Calculated properties

the gas-phase protolysis Ti(NH2)CpCl2 + NH3 → Ti(NH2)2CpCl + HCl was studied in r²SCAN-D4//ωB97X-D3(BJ) (remark: the same calculation in ωB97M-V missed its lab check on activation energies), where its enthalpy of the singlet transition state for step 2 of 2 relative to the separated reactants at 298 K equals 66.4 kJ/mol.
Within r²SCAN-D4//ωB97X-D3(BJ), the homogeneous gas-phase protolytic reaction between SiH₂INH₂ and NH₃ producing SiH₂(NH₂)₂ and HI (remark: the same calculation in ωB97M-V missed its lab check on activation energies; a lower saddle may exist) is found to have an enthalpy of the singlet transition state for step 1 of 2 relative to the separated reactants at 298 K of 31.8 kJ/mol.
Within PW6B95-D3(BJ)//ωB97X-D3(BJ), the vapor-phase ligand metathesis of HfF₄ with SiCl₄ giving HfClF₃ and SiCl₃F (remark: not checked against measurements; part of the path wasn't followed, so the barrier may be higher) is found to have an enthalpy of activation at 298 K measured from the separated reactants along the singlet path of 35.4 kJ/mol.
the gas-phase reaction Ru(C2H5)Cp(CO)2 + Si(NH2)4 → Ru(C2H5)(NH2)(CO)2 + Si(NH2)3(cyclo[CHCHCHCHCH]) (second reactant: a molecular model of an amino group; surface modeled: silicon nitride) was studied in PBE0-D3(BJ)//ωB97X-D3(BJ) (remark: not checked against measurements; another of the model's groups binds in the highest saddle, which may lie too low), where its enthalpy of the singlet transition state for step 2 of 2 relative to the separated reactants at 298 K equals 142.3 kJ/mol.